First-principles data

crystal  system  method  remark  initial-state ΔBE(In 1s) vs. the In mean in the defect-free film [eV]  initial-state chemical shift of the In 1s XPS binding energy from the same atom's defect-free value [eV]
a-InZnO (In:Zn = 2:1)  In atom (bonded to 5 O; 3.37 Å from the defect) at an O vacancy holding one H (charge -1; as H on metal; the missing O was bonded to 3 In; nearest metals In at 1.7 Å, In at 1.9 Å, In at 2.2 Å, In at 3.3 Å and In at 3.7 Å)  r2SCAN meta-GGA  not checked against measurements; a learned potential made the glass; it may ionize in a larger cell; metals trap two of the electrons, and in HSE06 such forms are almost never as stable as charge +1; without the cell's charged background, about 0.2 eV higher per unit of positive charge; with the core hole its sign may differ  0.26  0.25
amorphous In-Ga oxide (In:Ga = 2:1)  In atom (bonded to 6 O; 3.48 Å from the defect) at an O vacancy holding one H (charge -1; as H on metal; the missing O was bonded to 2 In and 2 Ga; nearest metals In at 1.9 Å, Ga at 1.9 Å, Ga at 2.1 Å, In at 2.6 Å and Ga at 3.5 Å)  r2SCAN meta-GGA  not checked against measurements; a learned potential made the glass; metals trap two of the electrons, and in HSE06 such forms are almost never as stable as charge +1; without the cell's charged background, about 0.2 eV higher per unit of positive charge; with the core hole its sign may differ  -0.09  -0.13
amorphous indium gallium zinc oxide with an atomic ratio of In:Ga:Zn = 2:3:1  In atom (bonded to 6 O; 3.50 Å from the defect) at an O vacancy with one H 2.0 Å away (charge -1; as H on metal; the missing O was bonded to 1 In and 2 Ga; the metals nearest to the vacant site are In at 1.5 Å, Ga at 2.0 Å, Ga at 2.6 Å, Zn at 3.3 Å and Ga at 3.4 Å)  r2SCAN meta-GGA  not checked against measurements; a learned potential made the glass; it may ionize in a larger cell; metals trap two of the electrons, and in HSE06 such forms are almost never as stable as charge +1; without the cell's charged background, about 0.2 eV higher per unit of positive charge; with the core hole its sign may differ  0.04  0.10
a-InZnO (In:Zn = 1:5)  In atom (with a share of the trapped electrons; neighbours O at 2.17, 2.17, 2.22 and 2.32 Å; nearest metal Zn at 2.74 Å; 2.77 Å from the defect) at interstitial H (charge -1; as a hydroxyl; nearest metals Zn at 2.4 Å, Zn at 2.5 Å, Zn at 2.7 Å, Zn at 2.8 Å and In at 2.8 Å)  r2SCAN meta-GGA  not checked against measurements; a learned potential made the glass; it may ionize in a larger cell; metals trap two of the electrons, and in HSE06 such forms are almost never as stable as charge +1; includes a lasting rearrangement of the glass; without the cell's charged background, about 0.2 eV higher per unit of positive charge; with the core hole its sign may differ  0.03  -0.03
amorphous indium gallium zinc oxide with an atomic ratio of In:Ga:Zn = 10:1:1  In atom (bonded to 5 O; 3.78 Å from the defect) at an O vacancy (charge +2; the missing O was bonded to 4 In; nearest metals In at 2.2 Å, In at 2.4 Å, In at 2.7 Å, In at 2.8 Å and In at 3.5 Å)  r2SCAN meta-GGA  not checked against measurements; a learned potential made the glass; without the cell's charged background, about 0.2 eV higher per unit of positive charge; with the core hole its sign may differ  -0.04  -0.01
amorphous indium gallium zinc oxide with an atomic ratio of In:Ga:Zn = 3:2:1  In atom (bonded to 6 O; 3.75 Å from the defect) at interstitial H (charge -1; as H on metal; nearest metals In at 1.8 Å, In at 2.2 Å, Ga at 3.0 Å, Zn at 3.6 Å and In at 3.7 Å)  r2SCAN meta-GGA  not checked against measurements; a learned potential made the glass; usually not the lowest form at this charge; includes a lasting rearrangement of the glass; without the cell's charged background, about 0.2 eV higher per unit of positive charge; with the core hole its sign may differ  -0.82  -0.36
a-InGaO (In:Ga = 3:1)  In atom (bonded to 5 O and 1 H; to 5 O without the defect; 2.00 Å from the defect) at an O vacancy holding one H (charge +1; as H on metal; the missing O was bonded to 3 In; nearest metals In at 2.2 Å, In at 2.5 Å, In at 2.6 Å, In at 2.8 Å and Ga at 3.0 Å)  r2SCAN meta-GGA  not checked against measurements; a learned potential made the glass; without the cell's charged background, about 0.2 eV higher per unit of positive charge; with the core hole its sign may differ  0.34  -0.03
amorphous In-Ga oxide (In:Ga = 1:2)  In atom (bonded to 4 O and 1 H; to 5 O without the defect; 1.87 Å from the defect) at interstitial H (charge -1; as H on metal; nearest metals Ga at 1.6 Å, In at 1.9 Å, Ga at 2.9 Å, Ga at 3.3 Å and In at 3.6 Å)  r2SCAN meta-GGA  not checked against measurements; a learned potential made the glass; usually not the lowest form at this charge; without the cell's charged background, about 0.2 eV higher per unit of positive charge; with the core hole its sign may differ  0.17  0.38
a-InZnO (In:Zn = 5:1)  In atom (bonded to 5 O; 3.22 Å from the defect) at interstitial H (charge -1; as H on metal; nearest metals In at 1.9 Å, In at 2.0 Å, In at 2.8 Å, Zn at 3.0 Å and In at 3.2 Å)  r2SCAN meta-GGA  not checked against measurements; a learned potential made the glass; usually not the lowest form at this charge; includes a lasting rearrangement of the glass; without the cell's charged background, about 0.2 eV higher per unit of positive charge; with the core hole its sign may differ  0.20  -0.01
a-InZnO (In:Zn = 1:1)  In atom (bonded to 6 O; 3.33 Å from the defect) at interstitial H (charge -1; as H on metal; nearest metals Zn at 1.6 Å, Zn at 1.7 Å, In at 3.3 Å, Zn at 3.5 Å and In at 3.6 Å)  r2SCAN meta-GGA  not checked against measurements; a learned potential made the glass; usually not the lowest form at this charge; without the cell's charged background, about 0.2 eV higher per unit of positive charge; with the core hole its sign may differ  -0.04  -0.02
amorphous-phase In2O3  In atom (bonded to 6 O; 2.42 Å from the defect) at an O vacancy holding two H (charge +2; as one H on metal and a hydroxyl; the missing O was bonded to 4 In; nearest metals In at 2.0 Å, In at 2.3 Å, In at 2.4 Å, In at 2.9 Å and In at 4.0 Å)  r2SCAN meta-GGA  not checked against measurements; a learned potential made the glass; without the cell's charged background, about 0.2 eV higher per unit of positive charge; with the core hole its sign may differ  0.01  0.57
amorphous In-Ga-Zn oxide (In:Ga:Zn = 3:1:1)  In atom (bonded to 5 O; 3.35 Å from the defect) at an O vacancy (charge 0; the missing O was bonded to 2 In and 1 Ga; nearest metals In at 1.4 Å, Ga at 1.8 Å, In at 2.9 Å, In at 3.3 Å and Zn at 3.5 Å)  r2SCAN meta-GGA  not checked against measurements; a learned potential made the glass; includes a lasting rearrangement of the glass; with the core hole its sign may differ  0.71  0.40